Simulation summary

Compound	Space group	Functional	Formation enthalpy [eV per atom]
MoNb7N8	Pmmm, #47	vdW-DF-C09	-1.3